DFT results

## acetic acid adsorbed on bare InP(110), coverage 0.68 per nm², intact
rev-vdW-DF2//r²SCAN+rVV10 results
remark: the same calculation in r2SCAN+rVV10 missed its lab check
adsorbate binding energy Eb (more negative = stronger binding): -0.94 eV

## AlCl3 adsorbed on GaN(0001), with H on three in four of the top Ga atoms, coverage 0.95 per nm², intact
HSE06-D3//r²SCAN+rVV10 results
remark: not checked against measurements; partly dissociated, with a bond stretched by over 18%; the slab has an unscreened polarization field; counts from the monomer, though the vapour can be largely dimers; a bond of the surface opens
adsorbate binding energy Eb (more negative = stronger binding): -2.57 eV

## CH3CH2CH2CH3/Ir(211) adsorption system
optB88-vdW//rev-vdW-DF2 results
remark: the same calculation in rev-vdW-DF2 missed its lab check
adsorption energy ΔE_ads (exothermic negative): -0.76 eV
formation energy w.r.t. CH4(g) + H2(g): 1.20 eV

## CF3COOH on clean Rh(111), coverage 1.01 per nm², intact
rev-vdW-DF2 results
remark: the same calculation in r2SCAN+rVV10 missed its lab check
adsorbate binding energy Eb (more negative = stronger binding): -0.75 eV